Simulation summary

Formula & Symmetry & System & Method & Result \\
\hline
ordered InP$_{0.25}$As$_{0.75}$ & Pm & substitutional silicon on the phosphorus site, 1 in 4 & PBEsol & calculated energy of the lowest unoccupied state relative to the highest occupied state 0.000 eV \\
Pt$_{3}$Se$_{4}$Te$_{2}$ & Cm & - & HSE06+D3(BJ) & electronic density of states near the Fermi level (within about 0.2 eV) 0.199 states/eV per atom \\